Relaxed structures from a DFT study of interstitial H near the interface of SiO2 on relaxed Si0.5Ge0.5(001)

They can include metastable forms and reference structures, such as a clean host or a free molecule. Learned potentials proposed many of the starting structures, and made any amorphous part.

A periodic cell (Ge47H5O72Si89, net moment 1 μB), relaxed in r2SCAN:
213
Lattice="11.1006 0 0 0 11.1006 0 0.0499 0.6202 30.3851" pbc="T T T"
O 10.403 5.584 0.149
O 10.919 0.359 0.319
O 5.361 9.192 0.406
O 3.524 10.969 0.429
Ge 6.632 1.17 0.524
Ge 1.675 7.33 0.486
Si 4.686 4.794 0.695
Si 6.609 6.306 0.729
Si 0.938 1.466 0.769
Si 9.907 10.263 0.81
Si 9.509 4.459 0.908
Si 5.841 8.307 1.705
Si 2.692 0.331 1.801
Ge 5.61 2.94 1.911
Si 2.842 5.747 1.876
Ge 0.093 8.569 1.93
Si 8.216 0.165 2.044
Ge 10.971 3.041 2.085
Si 8.175 5.652 2.323
Ge 4.219 7.194 3.224
Ge 4.102 1.598 3.276
Si 1.44 4.389 3.296
Ge 9.711 7.182 3.346
Si 6.959 9.75 3.296
Si 1.518 9.91 3.292
Ge 9.585 1.583 3.442
Si 6.911 4.176 3.548
Ge 5.508 11.19 4.633
Ge 0.02 0.136 4.685
Si 2.765 3.001 4.696
Ge 0.014 5.723 4.708
Ge 5.489 5.69 4.733
Si 2.841 8.545 4.689
Si 8.35 8.533 4.759
Si 8.309 2.927 4.912
Ge 6.908 1.47 6.141
Ge 1.41 1.577 6.085
Si 4.086 4.346 6.128
Si 9.713 4.358 6.147
Ge 1.44 7.138 6.08
Ge 6.971 7.091 6.099
Si 4.14 9.893 6.11
Si 9.707 9.898 6.119
Si 2.767 0.154 7.482
Ge 0.017 2.982 7.508
Ge 5.518 2.966 7.487
Si 2.739 5.706 7.502
Si 8.323 5.699 7.509
Ge 0.016 8.535 7.498
Ge 5.562 8.535 7.484
Si 8.323 11.219 7.513
Ge 4.109 1.566 8.894
Ge 9.681 1.558 8.876
Si 1.401 4.348 8.902
Si 6.952 4.326 8.874
Ge 4.126 7.117 8.861
Ge 9.675 7.121 8.888
Si 1.417 9.9 8.892
Si 6.962 9.882 8.897
Si 8.318 2.968 10.249
Si 2.765 2.995 10.277
Ge 5.533 5.702 10.254
Ge 11.068 5.683 10.28
Si 2.777 8.521 10.263
Si 8.301 8.528 10.273
Ge 5.556 11.266 10.275
Ge 11.1 11.256 10.286
Ge 1.407 7.089 11.648
Si 4.142 9.891 11.633
Si 9.658 9.887 11.64
Ge 1.41 1.604 11.682
Ge 6.98 1.591 11.683
Si 9.64 4.32 11.655
Si 4.125 4.353 11.655
Ge 6.931 7.124 11.666
Ge 5.575 3.062 13.05
Si 8.273 5.679 13.023
Ge 11.048 8.493 12.986
Si 2.815 11.268 13.002
Ge 11.065 3.014 13.076
Si 2.746 5.664 13.062
Ge 5.513 8.544 13.069
Si 8.338 11.251 13.058
Si 1.37 9.901 14.263
Ge 4.228 1.579 14.39
Ge 9.673 7.015 14.395
Ge 4.047 7.123 14.443
Si 6.989 9.875 14.432
Ge 9.664 1.59 14.475
Si 1.388 4.331 14.504
Si 6.902 4.46 14.517
Si 2.607 8.543 15.726
Si 2.723 2.842 15.793
Si 8.284 3.051 15.822
Si 8.352 8.47 15.765
Ge 0.052 11.228 15.768
Ge 5.683 11.292 15.839
Ge 0.027 5.752 15.936
Ge 5.472 5.874 15.947
Si 10.17 9.408 16.942
Ge 3.727 10.279 16.874
Si 1.987 0.867 16.955
Si 4.086 4.252 17.049
Si 0.809 7.761 17.069
Si 7.128 1.575 17.211
Ge 9.814 4.169 17.308
Si 6.94 7.312 17.276
H 10.81 3.096 17.772
O 8.384 0.883 18.06
O 7.627 6.193 18.227
O 6.383 8.456 18.328
H 3.915 9.937 18.349
O 3.241 4.839 18.355
H 5.63 4.117 18.471
O 9.819 9.822 18.505
O 1.851 0.833 18.614
Si 5.722 2.632 18.723
O 1.015 7.663 18.72
O 4.254 1.927 18.843
Si 8.787 5.435 19.056
Si 8.935 10.983 19.207
O 0.854 5.203 19.497
Si 2.857 1.626 19.602
Si 2.306 4.537 19.648
O 9.803 6.581 19.627
Si 0.307 6.693 19.809
Si 6.576 9.07 19.816
O 2.058 2.982 19.896
O 7.623 10.296 19.873
O 6.37 2.652 20.228
O 9.877 0.657 20.297
O 8.1 4.671 20.316
O 5.136 9.605 20.359
O 7.078 7.925 20.874
O 3.233 0.907 20.981
Si 6.782 4.021 21
O 2.951 5.09 21.005
O 5.556 5.084 20.962
O 4.108 7.351 21.177
O 0.675 7.167 21.305
Si 4.257 5.796 21.598
Si 4.396 8.881 21.617
Si 10.451 11.399 21.781
O 9.954 9.882 22.008
O 0.961 11.397 22.03
O 3.058 9.662 22.06
Si 2.564 11.209 22.209
O 7.101 3.543 22.493
Si 6.875 7.926 22.488
O 5.518 8.781 22.808
O 9.775 1.273 22.872
Si 0.605 6.918 22.898
O 6.767 6.424 23.066
O 4.207 5.629 23.206
O 11.059 5.485 23.26
O 8.118 8.553 23.25
Si 9.609 9.089 23.36
O 3.14 0.651 23.622
O 2.056 7.048 23.575
O 10.747 7.998 23.603
O 5.222 2.259 23.959
Si 6.623 3.055 23.953
O 9.839 3.476 24.195
Si 9.33 1.97 24.26
Si 3.251 6.287 24.339
O 7.726 1.991 24.463
Si 10.132 5.009 24.496
Si 7.168 5.921 24.566
O 8.776 5.873 24.62
O 9.567 10.036 24.635
Si 4.058 1.424 24.714
O 6.574 4.43 24.831
O 4.036 7.376 25.232
O 2.724 5.098 25.277
O 3.11 2.501 25.448
O 9.954 1.263 25.575
O 6.602 7.004 25.639
O 4.678 11.531 25.848
O 10.9 5.147 25.903
Si 10.193 10.797 25.874
O 0.685 10.522 26.02
Si 3.146 3.891 26.252
Si 5.227 7.574 26.311
O 5.27 9.132 26.759
O 4.582 4.15 26.941
Si 4.509 10.524 27.118
O 9.481 10.252 27.224
O 2.925 10.26 27.338
Si 1.446 10.859 27.416
O 2.12 3.823 27.468
Si 10.603 5.025 27.478
O 1.346 1.347 27.634
O 4.956 6.676 27.631
O 9.097 5.539 27.805
O 10.773 3.484 28.002
Si 5.141 5.13 28.093
Si 1.142 2.82 28.238
O 0.567 5.994 28.232
O 6.689 4.695 28.259
O 5.031 11.149 28.536
Si 10.155 9.683 28.581
O 0.619 10.152 28.616
O 10.21 8.082 28.706
Si 7.965 5.389 28.95
Si 0.154 7.036 29.404
O 4.385 4.978 29.518
O 7.436 6.79 29.624
H 7.404 2.304 29.672
O 1.54 2.802 29.796
O 9.31 10.284 29.815
O 8.58 4.438 30.129
Si 5.047 11.27 30.176
H 2.756 8.95 30.354

A periodic cell (Ge47H5O72Si89, net moment 1 μB), relaxed in r2SCAN:
213
Lattice="11.1006 0 0 0 11.1006 0 0.0499 0.6202 30.3851" pbc="T T T"
O 10.426 5.555 0.125
O 10.954 0.372 0.324
O 5.374 9.189 0.408
Ge 6.638 1.168 0.533
Ge 1.68 7.329 0.486
O 3.532 10.961 0.453
Si 4.695 4.787 0.706
Si 6.619 6.303 0.737
Si 0.966 1.477 0.804
Si 9.928 10.284 0.807
Si 9.522 4.454 0.909
Si 5.851 8.306 1.71
Si 2.708 0.325 1.83
Ge 5.622 2.937 1.925
Si 2.849 5.746 1.88
Ge 0.101 8.574 1.929
Si 8.232 0.168 2.048
Ge 10.976 3.043 2.107
Si 8.191 5.651 2.326
Ge 4.23 7.19 3.229
Ge 4.12 1.594 3.296
Si 1.453 4.389 3.309
Si 6.976 9.747 3.301
Si 1.527 9.901 3.305
Ge 9.726 7.182 3.352
Ge 9.594 1.579 3.458
Si 6.929 4.173 3.555
Ge 5.527 11.184 4.646
Ge 0.031 0.13 4.697
Si 2.78 2.997 4.71
Ge 0.028 5.722 4.719
Ge 5.503 5.685 4.739
Si 2.853 8.537 4.7
Si 8.364 8.529 4.767
Si 8.32 2.923 4.928
Ge 1.423 1.57 6.096
Si 4.105 4.341 6.141
Ge 1.455 7.131 6.095
Ge 6.985 7.084 6.107
Si 4.154 9.885 6.119
Si 9.72 9.89 6.132
Ge 6.923 1.462 6.158
Si 9.728 4.353 6.158
Ge 0.03 2.973 7.519
Ge 5.535 2.958 7.505
Si 2.755 5.698 7.516
Si 8.336 5.692 7.52
Ge 0.03 8.527 7.512
Ge 5.575 8.526 7.493
Si 2.78 11.246 7.492
Si 8.338 11.21 7.528
Ge 9.697 1.548 8.892
Ge 4.12 1.558 8.905
Si 1.416 4.337 8.914
Si 6.974 4.316 8.892
Ge 4.143 7.108 8.875
Ge 9.689 7.109 8.901
Si 1.433 9.891 8.905
Si 6.975 9.87 8.909
Si 2.776 2.982 10.292
Si 8.342 2.958 10.274
Ge 5.548 5.687 10.268
Ge 11.082 5.669 10.291
Si 2.792 8.511 10.277
Si 8.313 8.513 10.285
Ge 11.116 11.245 10.302
Ge 5.57 11.258 10.282
Si 4.16 9.884 11.642
Ge 1.425 1.59 11.703
Ge 6.99 1.581 11.695
Si 4.139 4.337 11.669
Si 9.673 4.303 11.687
Ge 1.421 7.073 11.656
Ge 6.952 7.1 11.68
Si 9.668 9.874 11.65
Si 8.292 5.653 13.047
Ge 11.057 8.473 12.99
Si 2.832 11.256 13.018
Ge 5.586 3.046 13.07
Ge 11.091 2.992 13.122
Si 2.76 5.649 13.072
Ge 5.534 8.532 13.067
Si 8.346 11.241 13.067
Si 1.376 9.884 14.259
Ge 4.239 1.566 14.417
Ge 9.69 6.997 14.413
Ge 4.063 7.124 14.427
Si 7.004 9.858 14.437
Ge 9.654 1.575 14.505
Si 1.428 4.313 14.544
Si 6.912 4.443 14.545
Si 2.616 8.524 15.71
Si 8.372 8.462 15.775
Ge 0.051 11.201 15.762
Ge 5.689 11.261 15.847
Si 2.776 2.84 15.861
Si 8.265 3.018 15.882
Ge 5.476 5.893 15.933
Ge 0.041 5.725 15.954
Si 10.212 9.364 16.942
Ge 3.72 10.253 16.873
Si 1.969 0.834 16.962
Si 4.205 4.244 17.115
Si 0.844 7.73 17.07
Si 7.166 1.47 17.273
Ge 9.828 4.138 17.325
Si 6.951 7.306 17.269
H 5.377 3.407 17.505
H 10.824 3.069 17.796
O 8.511 0.752 17.957
O 7.667 6.196 18.212
O 6.37 8.428 18.334
H 3.901 9.877 18.341
O 3.417 4.848 18.441
O 9.903 9.727 18.529
O 1.752 0.749 18.622
O 1.054 7.666 18.724
O 4.193 1.668 18.774
Si 5.79 1.747 19.143
Si 8.813 5.43 19.052
Si 9.004 10.903 19.175
O 0.965 5.212 19.476
Si 2.791 1.542 19.575
O 9.862 6.543 19.621
Si 2.397 4.51 19.653
O 2.078 2.957 19.774
Si 0.365 6.675 19.806
Si 6.588 9.054 19.813
O 7.675 10.246 19.839
O 5.993 3.149 19.923
O 9.894 0.631 20.268
O 8.088 4.709 20.322
O 5.153 9.605 20.371
Si 6.659 4.225 20.907
O 7.092 7.93 20.885
O 3.172 0.95 21.017
O 5.594 5.436 20.965
O 3.009 4.962 21.07
O 3.871 7.412 21.092
O 0.702 7.115 21.321
Si 4.191 5.906 21.59
Si 4.333 8.882 21.582
Si 10.426 11.383 21.767
O 9.922 9.869 21.989
O 3.042 9.705 22.069
O 0.924 11.389 22.053
Si 2.523 11.233 22.243
O 6.866 3.508 22.329
Si 6.855 7.923 22.492
O 9.741 1.27 22.838
O 5.425 8.656 22.781
Si 0.549 6.888 22.91
O 6.883 6.422 23.068
O 4.202 5.808 23.205
O 11.032 5.445 23.286
O 8.006 8.692 23.277
Si 9.546 9.097 23.346
O 10.609 7.928 23.546
O 3.073 0.66 23.667
O 1.966 7.075 23.652
Si 6.533 3.058 23.84
O 5.122 2.291 23.944
Si 9.241 1.964 24.205
O 9.716 3.481 24.159
O 7.63 1.964 24.295
Si 3.207 6.341 24.369
Si 10.101 4.979 24.525
Si 7.176 5.914 24.581
O 9.622 10.03 24.625
Si 4.011 1.432 24.743
O 6.578 4.412 24.747
O 8.779 5.882 24.737
O 2.735 5.078 25.244
O 3.952 7.411 25.316
O 3.077 2.489 25.519
O 9.82 1.28 25.554
O 6.534 6.978 25.628
O 4.68 11.539 25.848
O 10.906 5.036 25.917
Si 10.17 10.836 25.869
O 0.672 10.651 26.02
Si 3.143 3.909 26.269
Si 5.193 7.581 26.341
O 5.269 9.142 26.776
O 4.59 4.182 26.931
Si 4.503 10.535 27.123
O 9.477 10.255 27.213
O 2.914 10.28 27.321
Si 1.446 10.907 27.424
O 2.138 3.872 27.507
Si 10.615 5.016 27.498
O 1.387 1.384 27.709
O 4.958 6.693 27.674
O 9.108 5.531 27.818
O 10.805 3.504 28.093
Si 5.149 5.138 28.105
O 0.568 6.042 28.192
Si 1.186 2.86 28.302
O 6.697 4.7 28.256
O 5.017 11.158 28.546
Si 10.152 9.699 28.576
O 0.617 10.159 28.596
O 10.196 8.101 28.733
Si 7.972 5.385 28.959
Si 0.156 7.048 29.396
O 4.399 4.96 29.53
O 7.445 6.786 29.632
H 7.405 2.302 29.677
O 9.322 10.325 29.807
O 1.6 2.841 29.856
O 8.577 4.432 30.142
Si 5.05 11.269 30.187
H 2.762 8.948 30.356

A periodic cell (Ge47H5O72Si89, net moment 1 μB), relaxed in r2SCAN:
213
Lattice="11.1006 0 0 0 11.1006 0 0.0499 0.6202 30.3851" pbc="T T T"
O 10.425 5.548 0.119
O 10.945 0.37 0.328
O 5.362 9.187 0.423
O 3.525 10.968 0.447
Ge 6.638 1.163 0.537
Ge 1.678 7.33 0.495
Si 4.692 4.785 0.709
Si 6.611 6.305 0.743
Si 0.957 1.479 0.8
Si 9.924 10.283 0.826
Si 9.514 4.454 0.906
Si 5.849 8.304 1.722
Si 2.704 0.331 1.828
Ge 5.623 2.936 1.927
Si 2.849 5.744 1.885
Ge 0.103 8.575 1.941
Si 8.229 0.168 2.062
Ge 10.972 3.045 2.107
Si 8.191 5.654 2.326
Ge 4.233 7.184 3.239
Ge 4.121 1.593 3.299
Si 1.454 4.387 3.313
Si 6.977 9.743 3.312
Si 1.534 9.904 3.309
Ge 9.728 7.179 3.359
Ge 9.599 1.579 3.467
Si 6.935 4.171 3.556
Ge 0.04 0.131 4.705
Si 2.784 2.997 4.714
Ge 0.033 5.721 4.727
Ge 5.51 5.679 4.746
Si 2.859 8.538 4.705
Ge 5.529 11.182 4.651
Si 8.37 8.527 4.776
Si 8.325 2.925 4.932
Ge 1.434 1.57 6.105
Si 4.11 4.337 6.148
Ge 1.464 7.132 6.1
Ge 6.994 7.08 6.115
Si 4.16 9.883 6.126
Si 9.729 9.889 6.139
Ge 6.931 1.46 6.159
Si 9.733 4.352 6.165
Ge 0.04 2.977 7.524
Ge 5.547 2.955 7.51
Si 2.766 5.697 7.515
Si 8.346 5.689 7.524
Ge 0.042 8.528 7.518
Ge 5.585 8.528 7.496
Si 2.792 11.244 7.497
Si 8.349 11.212 7.527
Ge 4.136 1.549 8.913
Ge 9.707 1.548 8.895
Si 1.436 4.336 8.915
Si 6.993 4.309 8.897
Ge 4.153 7.107 8.878
Ge 9.701 7.107 8.905
Si 1.451 9.889 8.913
Si 6.99 9.872 8.907
Si 2.796 2.986 10.286
Si 8.361 2.96 10.276
Ge 5.561 5.677 10.261
Ge 11.104 5.671 10.292
Si 2.812 8.515 10.281
Si 8.33 8.519 10.279
Ge 0.036 11.247 10.3
Ge 5.592 11.245 10.288
Si 9.691 9.874 11.643
Ge 1.459 1.586 11.694
Ge 7.016 1.573 11.695
Si 4.149 4.335 11.668
Si 9.696 4.303 11.684
Ge 1.446 7.074 11.661
Ge 6.971 7.095 11.662
Si 4.179 9.878 11.656
Si 8.319 5.666 13.022
Ge 11.088 8.489 12.983
Si 2.855 11.26 13.017
Ge 0.044 3.006 13.108
Ge 5.614 3.057 13.054
Si 2.77 5.632 13.07
Ge 5.554 8.507 13.07
Si 8.376 11.234 13.054
Si 1.403 9.892 14.264
Ge 4.267 1.583 14.419
Ge 9.731 6.99 14.398
Ge 4.056 7.107 14.441
Si 7.032 9.841 14.415
Ge 9.714 1.576 14.468
Si 6.951 4.451 14.515
Si 1.472 4.306 14.569
Si 2.633 8.538 15.723
Si 8.442 8.475 15.747
Si 8.309 3.021 15.802
Ge 0.105 11.231 15.769
Ge 5.725 11.24 15.809
Si 2.84 2.867 15.905
Ge 5.49 5.832 15.922
Ge 0.082 5.751 15.959
Ge 3.764 10.259 16.875
Si 2.029 0.849 16.989
Si 10.222 9.427 16.956
Si 0.849 7.771 17.084
Si 7.13 1.547 17.158
Si 6.916 7.405 17.159
Ge 9.853 4.126 17.287
Si 4.219 4.267 17.256
H 10.821 3.074 17.846
O 8.368 0.939 18.096
H 6.832 5.367 18.126
O 7.513 6.064 18.244
O 6.457 8.436 18.348
H 3.96 9.866 18.335
Si 5.504 2.638 18.41
O 3.253 5.07 18.376
O 9.808 9.847 18.503
O 1.836 0.746 18.654
O 1.059 7.682 18.744
O 4.322 1.606 18.888
Si 8.883 5.367 19.1
Si 8.931 11.011 19.206
O 0.839 5.218 19.548
O 9.796 6.642 19.505
Si 2.867 1.573 19.59
Si 2.325 4.594 19.62
O 2.17 3.015 19.654
O 6.264 3.124 19.772
Si 0.306 6.727 19.802
Si 6.595 9.092 19.827
O 7.62 10.328 19.88
O 9.87 0.672 20.305
O 5.141 9.606 20.347
O 8.131 4.79 20.414
Si 6.685 4.19 20.891
O 5.545 5.337 20.904
O 7.1 7.953 20.884
O 2.944 5.019 21.043
O 3.128 1.042 21.08
O 3.914 7.408 21.088
O 0.574 7.18 21.322
Si 4.18 5.889 21.571
Si 4.336 8.893 21.571
Si 10.403 11.39 21.794
O 3.039 9.719 22.026
O 9.856 9.889 22.017
O 0.901 11.348 22.066
O 6.826 3.439 22.293
Si 2.503 11.238 22.251
Si 6.845 7.921 22.49
O 5.431 8.687 22.772
O 9.759 1.292 22.874
Si 0.505 6.92 22.916
O 6.828 6.401 23.024
O 4.194 5.773 23.183
O 10.955 5.487 23.268
O 8.012 8.623 23.309
Si 9.525 9.115 23.386
O 1.96 7.036 23.588
O 10.644 7.999 23.611
O 3.043 0.618 23.696
Si 6.504 3.022 23.822
O 5.098 2.252 23.927
Si 9.228 1.977 24.233
O 9.684 3.5 24.18
O 7.615 1.954 24.294
Si 3.187 6.313 24.34
Si 10.055 5.006 24.526
Si 7.122 5.902 24.548
O 9.538 10.071 24.649
Si 3.992 1.406 24.75
O 6.539 4.394 24.699
O 8.721 5.894 24.721
O 2.72 5.054 25.219
O 3.909 7.398 25.286
O 3.066 2.476 25.516
O 9.799 1.303 25.59
O 6.474 6.963 25.589
O 10.877 5.088 25.904
Si 10.129 10.851 25.895
O 4.678 11.532 25.857
O 0.631 10.641 26.02
Si 3.132 3.898 26.262
Si 5.145 7.569 26.321
O 5.226 9.127 26.759
O 4.578 4.174 26.924
Si 4.481 10.526 27.128
O 9.446 10.265 27.24
O 2.887 10.292 27.308
Si 1.417 10.912 27.418
O 2.121 3.873 27.494
Si 10.6 5.042 27.491
O 1.348 1.392 27.684
O 4.92 6.682 27.653
O 9.094 5.553 27.813
O 10.785 3.522 28.065
Si 5.134 5.134 28.1
O 6.688 4.714 28.238
O 0.563 6.055 28.185
Si 1.159 2.866 28.288
O 5.004 11.134 28.55
Si 10.136 9.703 28.595
O 0.599 10.17 28.6
O 10.19 8.104 28.739
Si 7.959 5.396 28.956
Si 0.155 7.053 29.401
O 4.396 4.957 29.529
O 7.428 6.794 29.631
H 7.407 2.293 29.681
O 1.573 2.839 29.84
O 9.31 10.319 29.83
O 8.567 4.44 30.133
Si 5.044 11.263 30.193
H 2.757 8.949 30.353

A periodic cell (Ge47H5O72Si89, net moment 1 μB), relaxed in r2SCAN:
213
Lattice="11.1006 0 0 0 11.1006 0 0.0499 0.6202 30.3851" pbc="T T T"
O 10.442 5.53 0.119
O 10.944 0.365 0.331
O 5.365 9.19 0.415
Ge 6.635 1.163 0.528
Ge 1.677 7.326 0.479
O 3.525 10.966 0.453
Si 4.691 4.784 0.713
Si 6.611 6.306 0.74
Si 0.954 1.474 0.804
Si 9.92 10.279 0.821
Si 9.517 4.451 0.905
Si 5.849 8.308 1.715
Si 2.705 0.331 1.83
Ge 5.629 2.937 1.926
Si 2.848 5.749 1.882
Ge 0.106 8.574 1.931
Si 8.227 0.171 2.056
Ge 10.972 3.043 2.109
Si 8.195 5.658 2.322
Ge 4.231 7.192 3.234
Ge 4.124 1.598 3.296
Si 1.455 4.391 3.309
Si 6.976 9.749 3.306
Si 1.532 9.904 3.307
Ge 9.731 7.185 3.352
Ge 9.596 1.581 3.465
Si 6.939 4.177 3.555
Ge 5.532 11.19 4.647
Ge 0.04 0.136 4.702
Si 2.789 3.005 4.711
Ge 0.037 5.73 4.718
Ge 5.513 5.689 4.741
Si 2.861 8.543 4.705
Si 8.373 8.535 4.769
Si 8.331 2.932 4.933
Ge 1.437 1.577 6.099
Si 4.117 4.346 6.146
Ge 1.465 7.137 6.098
Ge 6.998 7.09 6.11
Si 4.165 9.893 6.122
Si 9.731 9.896 6.137
Ge 6.933 1.468 6.158
Si 9.744 4.365 6.159
Si 2.799 0.156 7.496
Ge 0.053 2.992 7.52
Ge 5.552 2.963 7.511
Si 2.772 5.709 7.519
Si 8.355 5.702 7.523
Ge 0.046 8.536 7.517
Ge 5.592 8.538 7.494
Si 8.352 11.221 7.531
Ge 4.143 1.561 8.917
Ge 9.714 1.57 8.881
Si 1.443 4.347 8.925
Si 6.997 4.323 8.892
Ge 4.162 7.122 8.875
Ge 9.709 7.119 8.908
Si 1.453 9.903 8.906
Si 6.991 9.88 8.915
Si 2.814 2.996 10.305
Si 8.368 2.972 10.279
Ge 5.573 5.699 10.258
Ge 11.107 5.682 10.3
Si 2.816 8.526 10.281
Si 8.334 8.528 10.29
Ge 0.04 11.278 10.283
Ge 5.592 11.262 10.303
Si 9.694 9.918 11.625
Ge 1.451 1.605 11.702
Ge 7.02 1.594 11.704
Si 9.703 4.313 11.697
Si 4.188 4.354 11.679
Ge 1.451 7.087 11.662
Ge 6.971 7.103 11.677
Si 4.18 9.886 11.668
Si 8.323 5.673 13.048
Ge 11.094 8.534 12.951
Si 2.848 11.277 13.032
Ge 0.034 3.009 13.131
Ge 5.644 3.071 13.091
Si 2.795 5.659 13.076
Ge 5.551 8.509 13.083
Si 8.386 11.262 13.072
Si 1.4 9.898 14.28
Ge 4.254 1.605 14.414
Ge 9.715 7.074 14.354
Si 7.036 9.851 14.41
Ge 9.718 1.587 14.515
Ge 4.091 7.094 14.476
Si 1.475 4.332 14.556
Si 6.996 4.447 14.585
Si 2.642 8.535 15.728
Ge 0.138 5.896 15.826
Si 8.389 8.471 15.77
Ge 0.09 11.216 15.799
Ge 5.689 11.24 15.771
Si 2.83 2.877 15.912
Si 8.363 3.01 15.915
Ge 5.516 5.833 15.979
Ge 3.765 10.263 16.859
Si 2.025 0.847 16.988
Si 10.192 9.401 16.967
Si 7.085 1.497 17.141
Si 0.863 7.803 17.099
Si 4.223 4.261 17.276
Si 6.976 7.285 17.264
H 0.073 3.865 17.366
Ge 9.721 3.699 17.82
O 8.244 0.727 18.041
O 7.685 6.146 18.18
O 6.386 8.404 18.326
H 3.981 9.888 18.317
Si 5.516 2.64 18.426
O 3.269 5.046 18.41
O 9.788 9.771 18.527
O 1.856 0.72 18.649
H 9.799 2.488 18.742
O 1.085 7.665 18.746
O 4.337 1.61 18.921
Si 8.803 5.472 19.129
Si 8.86 10.905 19.214
Si 2.871 1.557 19.597
O 2.148 2.986 19.638
Si 2.321 4.564 19.639
O 0.855 5.208 19.552
O 9.838 6.651 19.566
O 6.308 3.156 19.749
Si 0.332 6.715 19.821
Si 6.519 9.017 19.819
O 7.575 10.228 19.928
O 9.789 0.611 20.292
O 5.069 9.552 20.338
O 8.081 4.916 20.483
Si 6.667 4.237 20.885
O 5.479 5.331 20.918
O 7.007 7.877 20.88
O 3.117 1.027 21.088
O 2.91 4.955 21.085
O 3.819 7.379 21.12
O 0.64 7.161 21.34
Si 4.123 5.864 21.598
Si 4.27 8.863 21.578
Si 10.361 11.358 21.776
O 2.985 9.709 22.038
O 9.864 9.844 22.014
O 0.863 11.365 22.036
O 6.782 3.45 22.28
Si 2.461 11.233 22.25
Si 6.786 7.896 22.487
O 5.373 8.664 22.774
O 9.701 1.247 22.858
Si 0.495 6.889 22.924
O 6.781 6.389 23.052
O 4.149 5.762 23.211
O 10.961 5.443 23.264
O 7.96 8.629 23.272
Si 9.487 9.073 23.369
O 10.574 7.928 23.595
O 2.991 0.617 23.701
O 1.919 7.043 23.657
Si 6.466 3.019 23.801
O 5.061 2.243 23.913
Si 9.186 1.947 24.214
O 9.678 3.459 24.168
O 7.575 1.948 24.276
Si 3.159 6.311 24.373
Si 10.041 4.968 24.509
Si 7.1 5.878 24.559
O 9.521 10.01 24.649
Si 3.961 1.397 24.741
O 6.504 4.374 24.708
O 8.703 5.851 24.707
O 2.698 5.051 25.254
O 3.902 7.388 25.313
O 3.052 2.466 25.532
O 9.748 1.262 25.571
O 6.474 6.94 25.619
O 4.654 11.516 25.842
O 10.854 5.054 25.896
Si 10.099 10.818 25.881
O 0.605 10.632 26.017
Si 3.12 3.886 26.277
Si 5.143 7.558 26.338
O 5.218 9.119 26.773
O 4.567 4.163 26.94
Si 4.462 10.518 27.119
O 9.425 10.239 27.237
O 2.869 10.286 27.306
Si 1.395 10.902 27.411
O 2.113 3.86 27.512
Si 10.586 5.029 27.482
O 1.322 1.38 27.692
O 4.914 6.677 27.677
O 9.083 5.545 27.815
O 10.773 3.518 28.08
Si 5.123 5.125 28.111
O 0.548 6.053 28.166
Si 1.144 2.855 28.295
O 6.677 4.703 28.257
O 4.985 11.136 28.542
Si 10.118 9.69 28.592
O 0.582 10.153 28.595
O 10.17 8.093 28.756
Si 7.952 5.39 28.958
Si 0.149 7.042 29.39
O 4.386 4.947 29.542
O 7.428 6.792 29.632
H 7.409 2.296 29.676
O 1.568 2.83 29.846
O 9.299 10.318 29.829
O 8.563 4.439 30.139
Si 5.038 11.263 30.181
H 2.757 8.946 30.344
